DFT results

Within r2SCAN+rVV10, Y$_3$AlS in No. 62 is found to have an energy above hull of 17 meV/atom, a states at Fermi level of 0.49 per eV per atom and an unenhanced Sommerfeld coefficient of 5.80 mJ/(mol K²).

Ba3AsS in P21/m was studied in r2SCAN+rVV10, where its energy above hull equals 70 meV/atom, its cohesive energy equals 4.17 eV/atom, its states at Fermi level equals 0.18 per eV per atom and its unenhanced Sommerfeld coefficient equals 2.15 mJ/(mol K²).

Within r²SCAN, Ba$_2$Rh$_3$ in No. 43 is found to have an energy above hull of 42 meV/atom.

Ba$_4$Pt$_2$Zn$_3$ in No. 12 was studied in r²SCAN, where its energy above hull equals 80 meV/atom, its cohesive energy equals 3.16 eV/atom, its states at Fermi level equals 0.62 per eV per atom, its unenhanced Sommerfeld coefficient equals 13.14 mJ/(mol K²) and its density equals 6.93 g/cm³.

Within r²SCAN, V2MoZn in P4/mmm is found to have an energy above hull of 67 meV/atom.

Ba$_5$ReN$_5$ in No. 12 was studied in r2SCAN+rVV10, where its energy above hull equals 0.0 meV/atom, its cohesive energy equals 4.87 eV/atom, its density equals 5.54 g/cm³ and its formation energy with spin-orbit coupling equals -0.943 eV/atom.

Within r2SCAN+U, MoFeCa2O6 in P21/c is found to have an energy above hull of 4 meV/atom.

NdSm$_4$N$_5$ in No. 79 was studied in r²SCAN, where its energy above hull equals 2 meV/atom.

BaCaRh4 in F-43m was studied in r²SCAN, where its energy above hull equals 78 meV/atom.